{"compound": "ordered Hf0.5Zr0.5O2", "space_group": "Cmmm", "system": "strontium substitutional on zirconium (Sr_Zr)", "method": "r2SCAN with HSE06 band edges + a polaron self-interaction correction", "remark": "the host's gap may be too narrow; the carriers probably lie mostly on the host's atoms", "E(-1/-2) - E_VBM [eV]": 0.82, "E_CBM - E(-1/-2) [eV]": 4.48}
{"compound": "wurtzite AlN", "space_group": "P63mc", "system": "carbon–magnesium defect pair (C_N–Mg_Al), charge +1, spin 1/2, about C1 symmetry, nucleus: Al with 4 N at 1.87 to 1.96 Å, 2.91 Å from the atom with the most spin", "method": "hybrid DFT (HSE06)", "remark": "this charge is never the stable one; the isotropic part lacks core polarization", "²⁷Al isotropic hyperfine coupling constant [MHz]": 38.5, "²⁷Al dipolar hyperfine coupling b (A∥ = a_iso + 2b) [MHz]": 3.78}